First-principles data

amorphous indium zinc oxide with an atomic In:Zn ratio of 2:1, In atom (with a share of the trapped electrons; neighbours O at 2.09, 2.12 and 2.16 Å; nearest metal Zn at 3.31 Å; 3.99 Å from the defect) at interstitial H (charge -1; as a hydroxyl; nearest metals Zn at 2.1 Å, Zn at 2.4 Å, In at 2.7 Å, In at 2.8 Å and In at 2.9 Å) / r2SCAN ΔSCF (remark: not checked against measurements; a learned potential made the glass; it may ionize in a larger cell; metals trap two of the electrons, and in HSE06 such forms are almost never as stable as charge +1; without the cell's charged background, about 0.2 eV higher per unit of positive charge) / core-electron binding energy shift ΔCEBE of In 3d from the In mean in the defect-free film: -1.08 eV